Simulation summary

Sc2Sb2Se4TeS, 2D form by PBE (remark: doubtful) -> electron affinity 3.83 eV
Ta4NbWC2N4 (Imm2) by LDA -> E_f -1.27 eV per atom
PtNiAl3 (Cm, No. 8), neutral nitrogen interstitial (N_i), under -0.5% of biaxial strain in the (11-20) plane, 30-atom cell, from the pure elements by revPBE (remark: doubtful: it includes the strain energy of another functional's geometry) -> formation enthalpy 0.96 eV
TiNbRu2 (110) (P4/mmm, No. 123), 6.5 Å film by PBE (remark: doubtful) -> N(E) within ~0.2 eV of E_F 0.776 states/eV per atom
In6Te2SSe3, 2D form by PBE (remark: doubtful: the cell and its end members may not have kept one structure) -> mixing energy relative to isostructural In2TeSe and In2SSe sheets -6.623 meV/atom
In5Al2GaTe8 (C2) by LDA (remark: doubtful: it includes the strain energy of another functional's geometry) -> alloy formation enthalpy from the C2 parent compounds In5Ga3Te8 and In5Al3Te8 -28.78 meV/atom
ScAl2InO6 (Cm) by r²SCAN (remark: doubtful) -> hole effective mass m_h* harmonically averaged over directions 1.845 m0
AuGa2 (111) (Fm-3m, No. 225), 7.2 Å film by PBE -> WF 4.06 eV
Ca3Ag3P2As (P3, No. 143) by rSCAN -> computed HOMO-LUMO energy gap ΔE_HL 0.125 eV
Ga3Al3As3Bi2Sb (Cm), (010) surface, 6.4 Å film by LDA (remark: doubtful: it includes the strain energy of another functional's geometry) -> surface energy per unit area 0.66 J m-2
Ni3Ga2Sb2 (110) (C2/m, No. 12), 10.9 Å film by PBE -> WF 4.43 eV
In3GaSe4 (Pm, No. 6), 2D form, 1 layer by r2SCAN+D3(BJ) (remark: doubtful) -> ionisation energy 6.31 eV